## clean tungsten (110) surface, HfCl4 adsorbed on a full inhibitor layer of hexanethiol (bound by HexSH → C6H13S* + ½ H2; 6.1 per nm²), less one molecule per cell,, 1.48 nm² supercell
optB88-vdW//r2SCAN+rVV10 results
remark: not checked against measurements; the reference layer relaxed to a lower form
ΔE$_{ads}$ for the molecularly adsorbed state (negative = stable): -0.65 eV

## clean ruthenium (0001) surface, isopropoxodimethylaluminium adsorbed on a full inhibitor layer of bis(dimethylamino)dimethylsilane (bound by SiMe2(NMe2)2 → SiC6H17N2* + ½ H2; 1.9 per nm²), less one molecule per cell,, 1.57 nm² supercell
r2SCAN+rVV10 results
remark: not checked against measurements
ΔE$_{ads}$ for the molecularly adsorbed state (negative = stable): -2.37 eV